First-principles data

Calculations on aqueous Sc-O scission with F⁻ as the etching species (Sc(OH)₂(H₂O)-OSc(OH)₂(H₂O) cluster for Sc₂O₃) (3 further explicit waters, etchant at 1 mol/L, an alternative to the lowest path found, a path on which the metal first binds the new group) with LC-ωPBE-D3(BJ)/SMD//B3LYP-D4 (remark: this method missed its lab check; the metal has fewer neighbors than in many solids, so may react far more easily than its film; the metal may hold too few waters; ωB97M-V's barriers on metals are below measured ones; forms with a further bridge, which can be much lower, were left out) yield a ΔG‡(25 °C, largest rise from reactants or any earlier minimum) of 48.2 kJ mol⁻¹.
Calculations on the aqueous cleavage of the Si-N bond of Si(NH2)2(OH)-NHSiH3 (a cluster model of silicon nitride) by H2O2 (keeping its O-O bond) (3 further explicit waters, etchant at 1 mol/L, an alternative to the lowest path found, associative path) with ωB97M-V/C-PCM//B3LYP-D4 (remark: this method missed its lab check; ωB97M-V's Si-N barriers are far below those from measured etch rates) yield a ΔG‡(25 °C, largest rise from reactants or any earlier minimum) of 80.6 kJ mol⁻¹.
Calculations on the silicon nitride wet-etch step in which water, aided by H₂SO₄, cleaves the Si-N bond of the model cluster SiF₃-N(SiH₃)₂ in aqueous solution (3 further explicit waters, etchant at 1 mol/L, its parts already together, associative path) with ωB97M-V/SMD//B3LYP-D4 (remark: this method missed its lab check; ωB97M-V's Si-N barriers are far below those from measured etch rates) yield a ΔG‡(25 °C, largest rise from reactants or any earlier minimum) of 47.5 kJ mol⁻¹ and a common logarithm of the transition-state theory (TST) rate per bond per second with 1 molar pre-associated etchant at 25 °C of 4.5.
Calculations on the aqueous oxidation of the Ge-Ge bond of Ge(OH)3-GeH3 (a cluster model of germanium) by H2O2 (3 further explicit waters, etchant at 1 mol/L, an alternative to the lowest path found, multistep oxidation) with PBE0-D3(BJ)/SMD//B3LYP-D4 (remark: this method missed its lab check; ωB97M-V's barriers for Ge and SiGe are far above those from measured etch rates) yield a ΔG‡(25 °C, largest rise from reactants or any earlier minimum) of 123.9 kJ mol⁻¹.
With ωB97M-V/SMD//B3LYP-D4, we obtain for the aqueous cleavage of the Si-N bond of Si(OSiH3)2(NH2)-NHSiH3 (a cluster model of silicon oxynitride) by F⁻ (3 further explicit waters, etchant at 1 mol/L, associative path) (remark: this method missed its lab check; ωB97M-V's Si-N barriers are far below those from measured etch rates) a ΔG‡(25 °C, largest rise from reactants or any earlier minimum) of 82.2 kJ mol⁻¹, a per-bond log10 TST rate (rate in s⁻¹) for 1 M etchant at T = 25 °C of -1.6 and a log10 of the bimolecular Eyring rate constant per bond (L mol⁻¹ s⁻¹, 25 °C, dilute limit) of -1.6.
Calculations on Si-N bond scission by aqueous H₃PO₄ in Si(NHSiH₃)₂(NH₂)-NH₂ (a model cluster for Si3N4) (3 further explicit waters, etchant at 1 mol/L, associative path) with PBE0-D3(BJ)/SMD//B3LYP-D4 (remark: this method missed its lab check; ωB97M-V's Si-N barriers are far below those from measured etch rates) yield a ΔG‡(25 °C, largest rise from reactants or any earlier minimum) of 27.7 kJ mol⁻¹ and a per-bond log10 TST rate (rate in s⁻¹) for 1 M etchant at T = 25 °C of 7.9.
Calculations on the aqueous oxidation of the Ge-Ge bond of GeH2(GeH3)-GeH3 (a cluster model of germanium) by peracetic acid with HF (3 further explicit waters, etchant at 1 mol/L, its parts already together, one-step oxidation) with ωB97M-V/C-PCM//B3LYP-D4 (remark: this method missed its lab check; B3LYP-D4 and ωB97M-V disagree, so the saddle may be misplaced; probably too high, as this functional overestimates saddles with a long O-O bond; ωB97M-V's barriers for Ge and SiGe are far above those from measured etch rates) yield a ΔG‡(25 °C, largest rise from reactants or any earlier minimum) of 164.7 kJ mol⁻¹ and a common logarithm of the transition-state theory (TST) rate per bond per second with 1 molar pre-associated etchant at 25 °C of -16.1.
Calculations on the aqueous cleavage of the Ge-Si bond of Ge(OSiH3)3-SiH3 (a cluster model of SiGe under its native oxide) by F⁻ (3 further explicit waters, etchant at 1 mol/L, associative path) with ωB97M-V/C-PCM//B3LYP-D4 (remark: this method missed its lab check; B3LYP-D4 and ωB97M-V disagree, so the saddle may be misplaced; ωB97M-V's barriers for Ge and SiGe are far above those from measured etch rates) yield a ΔG‡(25 °C, largest rise from reactants or any earlier minimum) of 150.0 kJ mol⁻¹ and a per-bond log10 TST rate (rate in s⁻¹) for 1 M etchant at T = 25 °C of -13.5.
With LC-ωPBE-D3(BJ)/SMD//B3LYP-D4, we obtain for the aqueous oxidation of the Si-H bond of SiH(SiH3)2-H (a cluster model of silicon) by H2O2 with F⁻ (3 further explicit waters, etchant at 1 mol/L, its parts already together, an alternative to the lowest path found, multistep oxidation) (remark: this method missed its lab check) a ΔG‡(25 °C, largest rise from reactants or any earlier minimum) of 153.8 kJ mol⁻¹.
With PBE0-D3(BJ)/SMD//B3LYP-D4, we obtain for Si-N bond scission by aqueous HCl in Si(NH₂)₃-NH₂ (a model cluster for Si3N4) (3 further explicit waters, etchant at 1 mol/L, its parts already together, direct path with no adduct) (remark: this method missed its lab check; a lower path may exist; ωB97M-V's Si-N barriers are far below those from measured etch rates) a ΔG‡(25 °C, largest rise from reactants or any earlier minimum) of 56.4 kJ mol⁻¹ and a common logarithm of the transition-state theory (TST) rate per bond per second with 1 molar pre-associated etchant at 25 °C of 2.9.
Calculations on the breaking of the Al–O bond in the [Al(OH)₃-OSi(OH)₃]⁻ cluster model of aluminum silicate by aqueous OH⁻ (3 further explicit waters, etchant at 1 mol/L, hydrolysis) with ωB97M-V/SMD//B3LYP-D4 (remark: this method missed its lab check; continuum solvation is poor at so high a charge; the metal has fewer neighbors than in many solids, so may react far more easily than its film; the metal may hold too few waters; ωB97M-V's barriers on metals are below measured ones; forms with a further bridge, which can be much lower, were left out) yield a ΔG‡(25 °C, largest rise from reactants or any earlier minimum) of 39.0 kJ mol⁻¹ and a per-bond log10 TST rate (rate in s⁻¹) for 1 M etchant at T = 25 °C of 6.0.
With ωB97M-V/C-PCM//B3LYP-D4, we obtain for the scission of the Si-N bond of Si(NH₂)₃-NHSiH₃ (a Si3N4 model cluster) by H₂F₃⁻ in aqueous solution (3 further explicit waters, etchant at 1 mol/L, associative path) (remark: this method missed its lab check; probably overstates the barrier, as another protonated group would leave first; ωB97M-V's Si-N barriers are far below those from measured etch rates) a ΔG‡(25 °C, largest rise from reactants or any earlier minimum) of 44.1 kJ mol⁻¹ and a per-bond log10 TST rate (rate in s⁻¹) for 1 M etchant at T = 25 °C of 5.1.
Calculations on aqueous Si–Si hydrolysis of the silicon model cluster SiH(OH)₂–SiH₃ (3 further explicit waters, in pure water, an alternative to the lowest path found, associative path) with r²SCAN-D4/SMD//B3LYP-D4 (remark: this method missed its lab check) yield a ΔG‡(25 °C, largest rise from reactants or any earlier minimum) of 88.7 kJ mol⁻¹.
With LC-ωPBE-D3(BJ)/SMD//B3LYP-D4, we obtain for B-O bond breaking by HF(aq) in B₂O₃ modeled as a B(OH)₂-OB(OH)₂ cluster (3 further explicit waters, etchant at 1 mol/L, associative path) (remark: this method missed its lab check) a ΔG‡(25 °C, largest rise from reactants or any earlier minimum) of 52.6 kJ mol⁻¹ and a per-bond log10 TST rate (rate in s⁻¹) for 1 M etchant at T = 25 °C of 3.6.
With ωB97M-V/SMD//B3LYP-D4, we obtain for the reaction in water in which H₂SO₅ oxidizes the Si–H bond of Si(SiH₃)₃–H (a molecular model of silicon) (3 further explicit waters, etchant at 1 mol/L, its parts already together, one-step oxidation) (remark: this method missed its lab check; B3LYP-D4 and ωB97M-V disagree, so the saddle may be misplaced; probably too high, as this functional overestimates saddles with a long O-O bond) a ΔG‡(25 °C, largest rise from reactants or any earlier minimum) of 139.4 kJ mol⁻¹ and a common logarithm of the transition-state theory (TST) rate per bond per second with 1 molar pre-associated etchant at 25 °C of -11.6.
With ωB97M-V/SMD//B3LYP-D4, we obtain for aqueous-phase HF attack cleaving the Ge–N linkage of the Ge(OH)₃-NHGe(OH)₃ cluster representing an oxidized germanium nitride surface (3 further explicit waters, etchant at 1 mol/L, associative path) (remark: this method missed its lab check) a ΔG‡(25 °C, largest rise from reactants or any earlier minimum) of 25.3 kJ mol⁻¹, a per-bond log10 TST rate (rate in s⁻¹) for 1 M etchant at T = 25 °C of 8.4 and a log10 of the bimolecular Eyring rate constant per bond (L mol⁻¹ s⁻¹, 25 °C, dilute limit) of 8.4.
Calculations on the aqueous cleavage of the Sn-O bond of Sn(OH)3-OIn(OH)2(H2O) (a cluster model of an oxide of In, Ga, Zn or Sn, such as IGZO or ITO) by water (3 further explicit waters, in pure water, hydrolysis) with ωB97M-V/SMD//B3LYP-D4 (remark: this method missed its lab check; the metal has fewer neighbors than in many solids, so may react far more easily than its film; the metal may hold too few waters; ωB97M-V's barriers on metals are below measured ones; forms with a further bridge, which can be much lower, were left out) yield a ΔG‡(25 °C, largest rise from reactants or any earlier minimum) of 51.4 kJ mol⁻¹ and a log10(k_Eyring/s⁻¹) per bond at 25 °C in pure water of 3.8.
Calculations on aqueous-phase H₃PO₄ attack cleaving the Sn–N linkage of the Sn(OH)₃-NHSn(OH)₃ cluster representing an oxidized tin nitride surface (3 further explicit waters, etchant at 1 mol/L, a path on which the metal first binds the new group) with PBE0-D3(BJ)/SMD//B3LYP-D4 (remark: this method missed its lab check; rough, as its top isn't a saddle; the metal has fewer neighbors than in many solids, so may react far more easily than its film; the metal may hold too few waters; ωB97M-V's barriers on metals are below measured ones; forms with a further bridge, which can be much lower, were left out) yield a ΔG‡(25 °C, largest rise from reactants or any earlier minimum) of 61.3 kJ mol⁻¹ and a per-bond log10 TST rate (rate in s⁻¹) for 1 M etchant at T = 25 °C of 2.1.
With ωB97M-V/SMD//B3LYP-D4, we obtain for the aqueous cleavage of the Si-Si bond of Si(AsH2)(SiH3)(OH)-SiH3 (a cluster model of silicon with arsenic) by HF (3 further explicit waters, etchant at 1 mol/L, associative path) (remark: this method missed its lab check) a ΔG‡(25 °C, largest rise from reactants or any earlier minimum) of 94.4 kJ mol⁻¹, a per-bond log10 TST rate (rate in s⁻¹) for 1 M etchant at T = 25 °C of -3.7 and a log10 of the bimolecular Eyring rate constant per bond (L mol⁻¹ s⁻¹, 25 °C, dilute limit) of -3.7.
Calculations on aqueous acid attack by H₃O⁺ on cluster-modeled Al₂O₃ (Al(OH)F(H₂O)-OAl(OH)₂(H₂O)) with hydrolytic Al-O bond rupture (3 further explicit waters, etchant at 1 mol/L, hydrolysis) with r²SCAN-D4/SMD//B3LYP-D4 (remark: this method missed its lab check; the metal has fewer neighbors than in many solids, so may react far more easily than its film; the metal may hold too few waters; ωB97M-V's barriers on metals are below measured ones; forms with a further bridge, which can be much lower, were left out) yield a ΔG‡(25 °C, largest rise from reactants or any earlier minimum) of 54.6 kJ mol⁻¹ and a per-bond log10 TST rate (rate in s⁻¹) for 1 M etchant at T = 25 °C of 3.2.
With LC-ωPBE-D3(BJ)/SMD//B3LYP-D4, we obtain for aqueous-phase oxidation of the germanium–hydrogen bond in GeH₃-H by peroxyacetic acid (3 further explicit waters, etchant at 1 mol/L, one-step oxidation) (remark: this method missed its lab check; B3LYP-D4 and ωB97M-V disagree, so the saddle may be misplaced; ωB97M-V's barriers for Ge and SiGe are far above those from measured etch rates) a ΔG‡(25 °C, largest rise from reactants or any earlier minimum) of 156.6 kJ mol⁻¹ and a per-bond log10 TST rate (rate in s⁻¹) for 1 M etchant at T = 25 °C of -14.6.
With r²SCAN-D4/SMD//B3LYP-D4, we obtain for aqueous-phase oxidation of the germanium–hydrogen bond in Ge(OH)₃-H by peroxyacetic acid (3 further explicit waters, etchant at 1 mol/L, multistep oxidation) (remark: this method missed its lab check; B3LYP-D4 and ωB97M-V disagree, so the saddle may be misplaced; ωB97M-V's barriers for Ge and SiGe are far above those from measured etch rates) a ΔG‡(25 °C, largest rise from reactants or any earlier minimum) of 74.7 kJ mol⁻¹ and a per-bond log10 TST rate (rate in s⁻¹) for 1 M etchant at T = 25 °C of -0.3.
Calculations on the aqueous cleavage of the Si-N bond of Si(NHSiH3)3-NH2 (a cluster model of silicon nitride) by F⁻ with NH4⁺ (3 further explicit waters, etchant at 1 mol/L, its parts already together, associative path) with PBE0-D3(BJ)/SMD//B3LYP-D4 (remark: this method missed its lab check; ωB97M-V's Si-N barriers are far below those from measured etch rates) yield a ΔG‡(25 °C, largest rise from reactants or any earlier minimum) of 49.2 kJ mol⁻¹ and a common logarithm of the transition-state theory (TST) rate per bond per second with 1 molar pre-associated etchant at 25 °C of 4.2.
With ωB97M-V/SMD//B3LYP-D4, we obtain for the scission of the B–O bond in the borosilicate glass model cluster B(OH)₂-OSi(OH)₃ by aqueous NH₂O⁻ (3 further explicit waters, etchant at 1 mol/L, associative path) (remark: this method missed its lab check) a ΔG‡(25 °C, largest rise from reactants or any earlier minimum) of 45.1 kJ mol⁻¹ and a per-bond log10 TST rate (rate in s⁻¹) for 1 M etchant at T = 25 °C of 4.9.
With ωB97M-V/SMD//B3LYP-D4, we obtain for hydrolytic cleavage of the silicon–oxygen bond of the SiO₂ model compound Si(OH)₂F-OSi(OH)₃ facilitated by aqueous HF (3 further explicit waters, etchant at 1 mol/L, associative path) (remark: this method missed its lab check) a ΔG‡(25 °C, largest rise from reactants or any earlier minimum) of 78.7 kJ mol⁻¹, a per-bond log10 TST rate (rate in s⁻¹) for 1 M etchant at T = 25 °C of -1.0 and a log10 of the bimolecular Eyring rate constant per bond (L mol⁻¹ s⁻¹, 25 °C, dilute limit) of -1.0.
With LC-ωPBE-D3(BJ)/SMD//B3LYP-D4, we obtain for the attack of water that breaks the Ge–Ge bond of the SiGe cluster model Ge(GeH₃)(SiH₃)(OH)-GeH₃ in the aqueous phase (3 further explicit waters, in pure water, direct path with no adduct) (remark: this method missed its lab check; ωB97M-V's barriers for Ge and SiGe are far above those from measured etch rates) a ΔG‡(25 °C, largest rise from reactants or any earlier minimum) of 158.0 kJ mol⁻¹ and a log10(k_Eyring/s⁻¹) per bond at 25 °C in pure water of -14.9.
Calculations on Mo-O bond breaking by HCl(aq) in MoO₃ modeled as a MoO₂(OH)-OMoO₂OH cluster (3 further explicit waters, etchant at 1 mol/L, its parts already together, an alternative to the lowest path found, direct path with no adduct) with PBE0-D3(BJ)/SMD//B3LYP-D4 (remark: this method missed its lab check; the metal has fewer neighbors than in many solids, so may react far more easily than its film; the metal may hold too few waters; ωB97M-V's barriers on metals are below measured ones; forms with a further bridge, which can be much lower, were left out) yield a ΔG‡(25 °C, largest rise from reactants or any earlier minimum) of 84.5 kJ mol⁻¹.
With LC-ωPBE-D3(BJ)/SMD//B3LYP-D4, we obtain for aqueous Ta-O scission with Cl⁻ as the etching species (TaO(OH)₂-OTaO(OH)₂ cluster for Ta₂O₅) (3 further explicit waters, etchant at 1 mol/L, a path on which the metal first binds the new group) (remark: this method missed its lab check; the metal has fewer neighbors than in many solids, so may react far more easily than its film; the metal may hold too few waters; ωB97M-V's barriers on metals are below measured ones; forms with a further bridge, which can be much lower, were left out) a maximum Gibbs energy rise from the reactants or any on- or off-path minimum to a later transition state at 25 °C of 64.2 kJ mol⁻¹ and a per-bond log10 TST rate (rate in s⁻¹) for 1 M etchant at T = 25 °C of 1.6.
Calculations on the hydrolytic cleavage by liquid water of the Si–N bond in Si(NHSiH₃)(OSiH₃)(OH)-NHSiH₃ (a molecular model of SiO_xN_y) (3 further explicit waters, in pure water, an alternative to the lowest path found, associative path) with ωB97M-V/C-PCM//B3LYP-D4 (remark: this method missed its lab check; ωB97M-V's Si-N barriers are far below those from measured etch rates) yield a ΔG‡(25 °C, largest rise from reactants or any earlier minimum) of 94.4 kJ mol⁻¹.
Calculations on the aqueous-phase hydrolysis of the In-P linkage by water in the In(OH)₂(H₂O)-PH₂ cluster representing InP (4 further explicit waters, in pure water, hydrolysis) with r²SCAN-D4/SMD//B3LYP-D4 (remark: this method missed its lab check; rough, as its top isn't a saddle; the metal has fewer neighbors than in many solids, so may react far more easily than its film; the metal may hold too few waters; ωB97M-V's barriers on metals are below measured ones) yield a ΔG‡(25 °C, largest rise from reactants or any earlier minimum) of 119.1 kJ mol⁻¹ and a log10(k_Eyring/s⁻¹) per bond at 25 °C in pure water of -8.1.
Calculations on the aqueous cleavage of the Ge-Ge bond of GeH3-GeH3 (a cluster model of germanium) by water (3 further explicit waters, in pure water, an alternative to the lowest path found, direct path with no adduct) with ωB97M-V/SMD//B3LYP-D4 (remark: this method missed its lab check; ωB97M-V's barriers for Ge and SiGe are far above those from measured etch rates) yield a ΔG‡(25 °C, largest rise from reactants or any earlier minimum) of 168.6 kJ mol⁻¹.
With ωB97M-V/SMD//B3LYP-D4, we obtain for the aqueous cleavage of the Zr-N bond of Zr(OH)3-NH2 (a cluster model of the oxidised surface of a nitride of Zr) by F⁻ (3 further explicit waters, etchant at 1 mol/L, a path on which the metal first binds the new group) (remark: this method missed its lab check; the metal has fewer neighbors than in many solids, so may react far more easily than its film; the metal may hold too few waters; ωB97M-V's barriers on metals are below measured ones) a ΔG‡(25 °C, largest rise from reactants or any earlier minimum) of 39.1 kJ mol⁻¹ and a per-bond log10 TST rate (rate in s⁻¹) for 1 M etchant at T = 25 °C of 5.9.